r2SCAN gives CuSSb in Pnma a number of 3p electrons per sulfur atom in filled states of 4.8 and an occupied S 3p band center relative to the Fermi level of -4.60 eV.